Simulation summary

With r2SCAN meta-GGA, we obtain for the interstitial-substitutional B-Cl pair (Cl on the Cu site) in Cu (#225) (108-atom host supercell, defects separated by 3.39 Å, no host atom adjacent to both, 6 copper atoms next to the boron) a displacement of Cl from the ideal lattice site of 0.33 Å.
With transition-state theory on rev-vdW-DF2//r2SCAN+rVV10, we obtain for the reaction Ru(EtCp)2 → C14H17Ru* + H* (by C-H scission; Ru(EtCp)2 = bis(ethylcyclopentadienyl)ruthenium) at a full inhibitor layer of butanethiol (bound by BuSH → C4H9S* + ½ H2; 6.1 per nm²), less one molecule per cell, on bare cobalt(0001) (1.47 nm² periodic slab, gas held at 10 Pa) (remark: not checked against measurements; an unconfirmed saddle; with estimated vibrations) an Arrhenius activation energy at 250 °C, relative to the adsorbed state of 1.50 eV, a decadic logarithm of the rate coefficient in s⁻¹ for reaction out of the adsorbed state at 250 °C of -1.3, a base-10 logarithm of the reverse rate coefficient in s⁻¹ at 250 °C of 10.2 and a log10 of the reactive sticking coefficient at 250 °C of -15.9.
With DD-PBE0 on HSE06 geometries, we obtain for the Zn_Si–Ge_Si pair in diamond cubic Si (#227) (charge 0, spin 1, about Cs symmetry, nucleus: Si with 3 Si at 2.33 to 2.35 Å and 1 Zn at 2.44 Å, 3.92 Å from the atom with the most spin, mean of 2 alike) (remark: the ground state is unsure; the isotropic part lacks core polarization) a ²⁹Si a_iso of -30.3 MHz and a silicon-29 dipolar hyperfine coupling constant (A∥ − A_iso)/2 of -12.2 MHz.
With DFT (PBEsol), we obtain for tetragonal (P42/nmc) ZrO2 with Ba on 3.12% of the cation sites and compensating vacancies on 1.56% of the O sites (clamped to the polar phase's (111) plane at -2% biaxial strain, in its own lowest orientation, one quasi-random Zr31BaO63 cell) (remark: not checked against measurements; the tetragonal cell is distorted, and is tetragonal only on average) an average high-frequency dielectric constant ε∞ of 5.47.
With ωB97M-V/SMD//B3LYP-D4, we obtain for the first intermediate in the aqueous cleavage of the Si-O bond of Si(OSiH3)F2-OSiH3 (a cluster model of SiO2) by F⁻ with NH4⁺ (3 further explicit waters, etchant at 1 mol/L, its parts already together, associative path; at this point: adduct) a Wiberg bond index of the Si–O bond to the leaving group of 0.66, a central Si atomic charge (IAO) of 1.99 e and an intrinsic atomic orbital (IAO) charge of the departing oxygen of -1.01 e.
Calculations on a Ga atom (neighbours O at 1.84, 1.84, 1.86 and 1.92 Å; nearest metal Ga at 3.03 Å; 3.19 Å from the defect) at an O vacancy (charge +1; the missing O was bonded to 2 Ga and 1 Zn; nearest metals Ga at 1.8 Å, Ga at 2.1 Å, Zn at 2.4 Å, Ga at 2.8 Å and Ga at 3.2 Å) in amorphous gallium-zinc oxide (5:1 Ga:Zn) with r2SCAN meta-GGA (remark: a learned potential made the glass; this form is never the stable one in HSE06) yield a s-like net spin within the atom's PAW radius of 0.005 electrons, a spin-up minus spin-down p occupancy of the atom's PAW sphere of -0.001 electrons and a net spin of d character in the atom's projector augmented-wave sphere of 0.000 electrons.
Calculations on wz-AlN:Mg,Hf with 16.7% Mg and 16.7% Hf as percentages of all cation sites ((0001) film, -2% epitaxial strain, one Al32Mg8Hf8N48 SQS supercell) with DFT (PBEsol) (remark: the same calculation in HSE06 missed its lab check) yield a theoretical band gap Eg (counting any defect levels) of 2.20 eV.
Calculations on a Ga atom (neighbours O at 1.83, 1.83, 1.85 and 1.97 Å; nearest metal Ga at 3.04 Å; 4.5 Å from the defect) at an O vacancy holding two H (charge +1; as H2; the missing O was bonded to 3 Ga; nearest metals Ga at 2.2 Å, Ga at 2.2 Å, Ga at 2.5 Å, In at 3.5 Å and Ga at 3.7 Å) in amorphous indium-gallium oxide (1:5 In:Ga) with r2SCAN meta-GGA (remark: a learned potential made the glass; it may ionize in a larger cell; this form is never the stable one in HSE06) yield a s-like net spin within the atom's PAW radius of 0.003 electrons, a spin-up minus spin-down p occupancy of the atom's PAW sphere of 0.002 electrons and a net spin of d character in the atom's projector augmented-wave sphere of 0.000 electrons.
With r2SCAN meta-GGA, we obtain for an In atom (bonded to 5 O; to 6 O without the defect; 2.38 Å from the defect) at an O vacancy holding one H (charge +1; as H on metal; the missing O was bonded to 3 In and 1 Ga; nearest metals Ga at 1.8 Å, In at 2.3 Å, In at 2.4 Å, In at 2.8 Å and In at 3.7 Å) in amorphous In-Ga oxide (In:Ga = 3:1) (remark: not checked against measurements; a learned potential made the glass; without the cell's charged background, about 0.2 eV higher per unit of positive charge; with the core hole its sign may differ) an initial-state In 1s core-level shift (CLS) from the mean In binding energy in the defect-free film of 0.35 eV and an initial-state contribution to the In 1s binding energy shift, referenced to the same atom with no defect present of 0.29 eV.
Calculations on the reaction Zn* + TMEDA(g) → Zn(TMEDA)* (TMEDA = tetramethylethylenediamine) at a top Zn atom (originally bonded to 4 Cl) on exposed (100) plane of delta-phase ZnCl2 (1.82 nm² slab cell) with rev-vdW-DF2//r2SCAN+rVV10 (remark: not checked against measurements) yield a reaction energy for uptake of the ligand of -0.94 eV.
With PBEsol on r2SCAN+rVV10 geometries, we obtain for anatase TiO2 (101) (bulk I41/amd, free-standing slab, 4 cation layers) ((2×1) cell, 1 H2O(ads)/39 Å² on each side) (remark: not checked against measurements; sensitive to the arrangement of H) a size of the vacuum-level shift from one face to the other of 0.00 eV.
Calculations on an O atom (neighbours Ga at 1.93 Å (which has 5 O), Zn at 2.15 Å (4 O), In at 2.23 Å (6 O), In at 2.23 Å (4 O); 2.47 Å from the defect) at an O vacancy (charge +2; the missing O was bonded to 1 In, 1 Ga and 1 Zn; nearest metals Ga at 2.1 Å, Zn at 2.1 Å, In at 2.5 Å, Ga at 3.0 Å and Zn at 3.4 Å) in non-crystalline InGaZnO4 with r2SCAN with half a core hole (remark: such values missed their lab check; a learned potential made the glass) yield an oxygen K-edge absorption threshold shift ΔE relative to the same atom in the absence of the defect of 0.05 eV and an O K-edge XAS spectral centroid relative to that of the same atom in the absence of the defect of -0.07 eV.